* Cl₄Cs₂I₂Pd (I4/mmm): r2SCAN+rVV10 distance between the nearest palladium and chlorine atoms 2.32 Å, first-neighbor distance r(I–I) 2.84 Å, distance between the nearest cesium and chlorine atoms 3.65 Å
* TiVGa intermetallic (P4/nmm): r2SCAN first-neighbor distance r(V–V) 2.53 Å, distance between the nearest vanadium and gallium atoms 2.65 Å, distance between the nearest titanium and gallium atoms 2.76 Å